crystal	case	method	remark	electron injection barrier shift (positive = EWF increase) [eV]
interstitial-type C defect in an electrode/dielectric/electrode stack of Ru(0001) and amorphous Al2O3	1.1 Å from the outermost atomic plane of the electrode at interface 1, 10.5×10¹³ cm⁻²	HSE06	one site in one model; run without spin; only its sign was checked against measurements	0.06
Si_Ti in the TiN(001)/a-HfO2/TiN(001) stack	outermost electrode layer at interface 1, site coordinated by 5 N + 1 O, 8.6×10¹³ cm⁻²	PBEsol	one site in one model; only its sign was checked against measurements	-0.07